{"formula": "TlCeSiS4", "sg": "P-1", "xc": "r²SCAN+rVV10", "nearest neighbours (Si–S) [Å]": 2.10, "nearest neighbours (Ce–S) [Å]": 2.85, "nearest neighbours (Tl–S) [Å]": 3.26}
{"formula": "Li3SmTe3", "sg": "R-3", "xc": "r²SCAN+rVV10", "nearest neighbours (Li–Te) [Å]": 2.76, "nearest neighbours (Sm–Te) [Å]": 3.13}
{"formula": "Ca2La2MgTi3O12", "sg": "P21/c", "xc": "r²SCAN", "nearest neighbours (Ti–O) [Å]": 1.91, "nearest neighbours (Mg–O) [Å]": 1.98, "nearest neighbours (La–O) [Å]": 2.30, "nearest neighbours (Ca–O) [Å]": 2.36}
{"formula": "LaFeWO6", "sg": "Pc", "xc": "r²SCAN+U", "nearest neighbours (W–O) [Å]": 1.89, "nearest neighbours (Fe–O) [Å]": 1.99, "nearest neighbours (La–O) [Å]": 2.41}
{"formula": "Cs6VCl8", "sg": "Fm-3m", "xc": "r²SCAN+U+rVV10", "nearest neighbours (V–Cl) [Å]": 2.57, "nearest neighbours (Cs–Cl) [Å]": 3.37}
{"formula": "ScZr2Al", "sg": "I4/mmm", "xc": "r²SCAN", "nearest neighbours (Sc–Al) [Å]": 3.06, "nearest neighbours (Zr–Zr) [Å]": 3.06}
{"formula": "Li2AlBS4", "sg": "I-4", "xc": "r²SCAN", "nearest neighbours (B–S) [Å]": 1.94, "nearest neighbours (Al–S) [Å]": 2.26, "nearest neighbours (Li–S) [Å]": 2.38}
{"formula": "Ba6AgP2", "sg": "P-31m", "xc": "r²SCAN+rVV10", "nearest neighbours (Ba–P) [Å]": 3.17, "nearest neighbours (Ba–Ag) [Å]": 3.47}
{"formula": "NaSrYCl6", "sg": "P-31c", "xc": "r²SCAN+rVV10", "nearest neighbours (Y–Cl) [Å]": 2.64, "nearest neighbours (Na–Cl) [Å]": 2.84, "nearest neighbours (Sr–Cl) [Å]": 2.88}
{"formula": "CrMnAs", "sg": "P-62m", "xc": "r²SCAN", "nearest neighbours (Mn–As) [Å]": 2.47, "nearest neighbours (Cr–As) [Å]": 2.59}
{"formula": "Y2Pt3ZnSn4", "sg": "P-4m2", "xc": "r²SCAN", "nearest neighbours (Pt–Sn) [Å]": 2.58, "nearest neighbours (Zn–Sn) [Å]": 2.68, "nearest neighbours (Y–Sn) [Å]": 3.28}
{"formula": "YIrIn5", "sg": "P4/mmm", "xc": "r²SCAN", "nearest neighbours (Ir–In) [Å]": 2.75, "nearest neighbours (In–In) [Å]": 2.96, "nearest neighbours (Y–In) [Å]": 3.23}
{"formula": "C6H9NO5S", "sg": "P21", "xc": "r²SCAN+rVV10", "nearest neighbours (H–O) [Å]": 0.99, "nearest neighbours (H–N) [Å]": 1.03, "nearest neighbours (C–H) [Å]": 1.08, "nearest neighbours (C–O) [Å]": 1.36, "nearest neighbours (C–C) [Å]": 1.38, "nearest neighbours (O–S) [Å]": 1.45}
{"formula": "Cs2La10Co2I17", "sg": "C2/m", "xc": "r²SCAN+rVV10", "nearest neighbours (La–Co) [Å]": 2.36, "nearest neighbours (La–I) [Å]": 3.17, "nearest neighbours (Cs–I) [Å]": 4.08}
{"formula": "RbLiTiI6", "sg": "P312", "xc": "r²SCAN+rVV10", "nearest neighbours (Ti–I) [Å]": 2.76, "nearest neighbours (Li–I) [Å]": 2.92, "nearest neighbours (Rb–I) [Å]": 3.57}
{"formula": "CsPu2Br6", "sg": "P-31m", "xc": "r²SCAN+U", "nearest neighbours (Pu–Br) [Å]": 2.96, "nearest neighbours (Cs–Br) [Å]": 3.66}